Computed values

Compound  System  Functional  Remark  E_vac(with adsorbate) − E_vac(without adsorbate) [eV]
silylated SiO2 (α-cristobalite, (101) face) with 2.4 –OSi(CH₃)₃ and 2.4 residual OH per nm²  intact adsorbed ZrCl4, surface coverage 0.61 nm⁻²  r²SCAN on r²SCAN+rVV10 geometries  one of several forms of this termination  0.46